Computed values

formula, system, functional, minimum adsorbate–surface N–Ru distance [Å], internal N-O bond length of the adsorbate [Å]
NO adsorbed on Ru(0001) precovered with 2.9 CH2CHCH2 per nm², 1.02 nm² cell, rev-vdW-DF2, 2.02, 1.25